Computed values

* Be3Zn5S8 (P3m1): PET-OMat-S (machine-learned potential) elastic modulus C44 34.19 GPa, ν (Hill average) 0.279, polycrystalline longitudinal sound velocity 6.020 km/s, polycrystalline shear wave velocity 3.332 km/s, Debye temperature from elastic constants 421.2 K
* YRh3Ga2 (P6/mmm, hexagonal): DFT-PBEsol elastic modulus C44 85.67 GPa, direction-averaged ωp 4.861 eV, free-carrier plasma energy in the ab plane 2.980 eV, ħω_p,c 7.290 eV, directionally averaged resistivity–mean free path product 13.01 10⁻¹⁶ Ω m², product of resistivity and electron mean free path in the ab plane 25.26 10⁻¹⁶ Ω m²